Compound & Space group & Case & Theory & Remark & Result & experimental value \\
\hline
tetragonal Ti₃MoC₄(100) slab & #139 & 4.3 Å thick & DFT-HSE06 & doubtful: it includes the strain energy of another functional's geometry & surface formation energy 1.81 J m-2 & - \\
Hf2Ge & P-62m & neutral Ge vacancy (site 2 of 2), 27-atom cell, Ge-rich & optPBE-vdW & doubtful: it includes the strain energy of another functional's geometry & ΔE_f 3.69 eV & - \\
FeAl3Si2 & I4cm & neutral Fe vacancy, 24-atom cell & DFT-PBEsol & - & electronic DOS in a window of about ±0.4 eV centered on the Fermi energy 0.344 states/eV per atom & - \\
tetragonal Ca₂IrCuN & #123 & neutral Vac_Ir, 30-site supercell, all Δμ = 0 relative to the elemental phases & BEEF-vdW & doubtful: it includes the strain energy of another functional's geometry & ΔE_f 1.91 eV & - \\
tetragonal Ti₅CrRh₄(110) slab & #123 & 6.3 Å thick & DFT-r2SCAN & - & magnetic moment per atom 0.29 μ_B/atom & - \\
monoclinic AcHO₂(100) slab & #4 & 4.2 Å thick & DFT-HSE06 & - & calculated smallest direct gap 4.344 eV & - \\
orthorhombic BiAsS₃ & #62 & - & DFT-r2SCAN & doubtful & harmonic average of the effective mass of holes over crystal directions 0.427 m_e & - \\
cubic magnesium orthogermanate & #227 & Bi_Ge, 1 in every 8 substituted & r²SCAN+D3(BJ)-ATM & - & calculated largest energy gap near the Fermi level 2.004 eV; calculated gap between the highest occupied and lowest unoccupied levels 0.565 eV & Mg2GeO4 (spinel, Fd-3m): optical gap 5.1 eV (film, spectroscopic ellipsometry) \\